Calculated properties

Hf3Ti4TaN8 (R-3m), neutral Ti vacancy (site 1 of 2), 32-atom cell, from the pure elements by DFT-r2SCAN => E_form 1.91 eV